DFT results

Compound & System & Method & Remark & Result \\
\hline
In₂O₃ in the amorphous phase & O atom (bonded to 4 In at 2.15 to 2.37 Å), quenched structure 2, no defects & LAK on r2SCAN geometries & such values missed their lab check; a learned potential made the glass & C_Q(¹⁷O) -1.22 MHz \\
InGaZnO₄ in the amorphous phase & O atom (bonded to 1 In, 1 Ga and 2 Zn; 3.46 Å from the defect) at an O vacancy (charge 0; the missing O was bonded to 1 In, 1 Ga and 1 Zn; nearest metals In at 1.4 Å, Ga at 1.6 Å, Zn at 2.3 Å, Zn at 2.8 Å and Zn at 3.0 Å) & HSE06 on r2SCAN geometries & such values missed their lab check; a learned potential made the glass & C_Q(¹⁷O) 2.18 MHz \\
amorphous indium-zinc oxide (1:1 In:Zn) & O atom (bonded to 2 In and 2 Zn; 3.40 Å from the defect) at interstitial H (charge -1; as a hydroxyl; nearest metals In at 2.7 Å, In at 2.7 Å, In at 2.9 Å, In at 3.1 Å and Zn at 3.1 Å) & HSE06 on r2SCAN geometries & such values missed their lab check; a learned potential made the glass; it may ionize in a larger cell; metals trap two of the electrons, and in HSE06 such forms are almost never as stable as charge +1; includes a lasting rearrangement of the glass & C_Q(¹⁷O) -2.46 MHz \\
amorphous indium gallium zinc oxide with an atomic ratio of In:Ga:Zn = 1:3:2 & O atom (bonded to 1 In and 3 Zn; 3.33 Å from the defect) at an O vacancy (charge +2; the missing O was bonded to 2 In, 1 Ga and 1 Zn; nearest metals Ga at 2.1 Å, In at 2.3 Å, Zn at 2.5 Å, In at 2.7 Å and Ga at 3.6 Å) & HSE06 on r2SCAN geometries & such values missed their lab check; a learned potential made the glass; includes a lasting rearrangement of the glass; the sign means little, as η is near 1 & C_Q(¹⁷O) -1.93 MHz \\
amorphous indium gallium zinc oxide with an atomic ratio of In:Ga:Zn = 1:3:6 & O atom (bonded to 1 Ga and 2 Zn; 3.47 Å from the defect) at interstitial H (charge -1; as H on metal; nearest metals Ga at 1.6 Å, In at 2.4 Å, Zn at 2.9 Å, Ga at 2.9 Å and Ga at 3.0 Å) & HSE06 on r2SCAN geometries & such values missed their lab check; a learned potential made the glass; usually not the lowest form at this charge & C_Q(¹⁷O) 4.98 MHz \\
amorphous In-Ga-Zn oxide (In:Ga:Zn = 1:2:1) & O atom (bonded to 1 In, 2 Ga and 1 Zn at 1.89 to 2.29 Å), defect-free, quenched sample 3 & HSE06 on r2SCAN geometries & such values missed their lab check; a learned potential made the glass; the sign means little, as η is near 1 & C_Q(¹⁷O) 0.78 MHz \\
amorphous gallium-zinc oxide (2:1 Ga:Zn) & O atom (bonded to 1 Ga and 2 Zn; 1.59 Å from the defect) at interstitial H (charge +1; as a hydroxyl; nearest metals Zn at 2.3 Å, Ga at 2.4 Å, Zn at 2.6 Å, Zn at 2.8 Å and Ga at 3.1 Å) & LAK on r2SCAN geometries & such values missed their lab check; a learned potential made the glass & C_Q(¹⁷O) 3.28 MHz \\
amorphous In-Ga-Zn oxide (In:Ga:Zn = 10:1:1) & O atom (bonded to 2 In, 1 Ga and 1 Zn; 3.96 Å from the defect) at interstitial H (charge -1; as H on metal; nearest metals In at 1.8 Å, In at 2.1 Å, Ga at 2.9 Å, In at 3.6 Å and In at 3.7 Å) & r2SCAN meta-GGA & such values missed their lab check; a learned potential made the glass; usually not the lowest form at this charge & C_Q(¹⁷O) 1.91 MHz; electric field gradient asymmetry parameter 0.76 \\
amorphous indium gallium zinc oxide with an atomic ratio of In:Ga:Zn = 1:1:4 & O atom (bonded to 1 In and 3 Zn; 2.99 Å from the defect) at interstitial H (charge +1; as a hydroxyl; nearest metals In at 2.5 Å, Zn at 2.5 Å, Zn at 2.5 Å, Zn at 2.7 Å and In at 2.8 Å) & LAK on r2SCAN geometries & such values missed their lab check; a learned potential made the glass; includes a lasting rearrangement of the glass & C_Q(¹⁷O) -1.60 MHz \\
amorphous indium gallium zinc oxide with an atomic ratio of In:Ga:Zn = 5:1:3 & O atom (bonded to 3 In and 1 Zn; 2.77 Å from the defect) at an O vacancy holding one H (charge +1; as H on metal; the missing O was bonded to 3 In and 1 Zn; nearest metals In at 2.0 Å, In at 2.2 Å, Zn at 2.2 Å, In at 2.7 Å and In at 3.5 Å) & LAK on r2SCAN geometries & such values missed their lab check; a learned potential made the glass & C_Q(¹⁷O) -2.77 MHz \\
amorphous Ga-Zn oxide (Ga:Zn = 1:1) & O atom (bonded to 2 Ga and 1 Zn; 3.06 Å from the defect) at an O vacancy holding one H (charge -1; as H on metal; the missing O was bonded to 1 Ga and 3 Zn; nearest metals Ga at 1.5 Å, Zn at 1.7 Å, Zn at 1.8 Å, Zn at 2.0 Å and Ga at 3.3 Å) & HSE06 on r2SCAN geometries & such values missed their lab check; a learned potential made the glass; metals trap two of the electrons, and in HSE06 such forms are almost never as stable as charge +1 & C_Q(¹⁷O) 5.36 MHz \\
amorphous indium gallium zinc oxide with an atomic ratio of In:Ga:Zn = 4:1:1 & O atom (bonded to 3 In and 1 Ga; 3.62 Å from the defect) at interstitial H (charge +1; as a hydroxyl; nearest metals In at 2.7 Å, Ga at 2.7 Å, In at 2.7 Å, In at 2.8 Å and In at 2.9 Å) & HSE06 on r2SCAN geometries & such values missed their lab check; a learned potential made the glass & C_Q(¹⁷O) -1.97 MHz \\
amorphous indium gallium zinc oxide with an atomic ratio of In:Ga:Zn = 2:1:1 & O atom (bonded to 3 In; 3.48 Å from the defect) at interstitial H (charge -1; as a hydroxyl; nearest metals Zn at 2.5 Å, Zn at 2.6 Å, In at 2.6 Å, In at 2.8 Å and Ga at 2.8 Å) & LAK on r2SCAN geometries & such values missed their lab check; a learned potential made the glass; metals trap two of the electrons, and in HSE06 such forms are almost never as stable as charge +1; includes a lasting rearrangement of the glass & C_Q(¹⁷O) 4.61 MHz \\
amorphous In-Ga-Zn oxide (In:Ga:Zn = 2:2:1) & O atom (bonded to 1 In and 2 Ga; 3.89 Å from the defect) at interstitial H (charge +1; as a hydroxyl; nearest metals Ga at 2.4 Å, In at 2.5 Å, Ga at 2.7 Å, Ga at 2.8 Å and In at 3.2 Å) & r2SCAN meta-GGA & such values missed their lab check; a learned potential made the glass & C_Q(¹⁷O) 4.52 MHz; electric field gradient asymmetry parameter 0.68 \\
amorphous indium gallium zinc oxide with an atomic ratio of In:Ga:Zn = 4:2:3 & O atom (bonded to 4 In; 3.86 Å from the defect) at an O vacancy (charge +2; the missing O was bonded to 1 In, 1 Ga and 2 Zn; nearest metals Zn at 2.1 Å, In at 2.5 Å, Ga at 2.6 Å, Zn at 2.7 Å and Zn at 3.5 Å) & r2SCAN meta-GGA & such values missed their lab check; a learned potential made the glass; includes a lasting rearrangement of the glass & C_Q(¹⁷O) 2.12 MHz; electric field gradient asymmetry parameter 0.61 \\
Ga₂O₃ in the amorphous phase & O atom (bonded to 3 Ga at 1.85 to 1.96 Å), quenched structure 4, no defects & r2SCAN meta-GGA & such values missed their lab check; a learned potential made the glass & C_Q(¹⁷O) 5.89 MHz; electric field gradient asymmetry parameter 0.17 \\